- SrPtGa₂Si [Imm2]: r2SCAN dip position in the reflection spectrum 620 nm, reflectance at the dip 48 %
- Sc₂RuAu [P4/mmm]: r2SCAN CIELAB lightness 74, CIELAB red-green coordinate a* 7, b* value 6, C* (CIELAB color) 9
- PdRh2S4 [Fd-3m]: r2SCAN NN Pd–S separation 2.34 Å, NN Rh–S separation 2.37 Å
- CaSnO₂S [P4mm]: r2SCAN elastic stiffness C11 182 GPa, elastic stiffness C12 85.4 GPa, elastic stiffness C13 52.5 GPa, elastic stiffness C33 140 GPa, elastic stiffness C44 32.9 GPa, elastic stiffness C66 79.2 GPa
- tetragonal GeP: r2SCAN width of the photon-energy range with hyperbolic dispersion 0.70 eV, average interband contribution to Im(ε) in the 800–2500 nm range 1.3
- Ti₄AuAlN₂ [P6̄m2]: r2SCAN D(E_F) 0.49 per eV per atom
- BaFeF₆ [R3̄m]: r2SCAN+U mean Ba Bader volume 22.6 Å³, mean Fe Bader volume 6.4 Å³, mean F Bader volume 13.8 Å³
- Li₄Mn₃Sn(PO₄)₄ [Pm]: r2SCAN+U distance to the convex hull 43 meV atom⁻¹, mass density 3.59 g/cc, spin-orbit-corrected formation energy per atom -2.432 eV atom⁻¹